crystal  system  functional  remark  energy required to form a Mo self-interstitial [eV]
Mo self-diffusion along the coincidence interface of Mo(110) with Ta-terminated WC-type TaN(0001)  matched at 15:14 surface cells, rotated by 0.4°, TaN strained by 1.4% and -0.7%  GGA-PBEsol  the same calculation in r2SCAN missed its lab check; an idealized interface; metastable, as the host can rebuild around the defect  5.32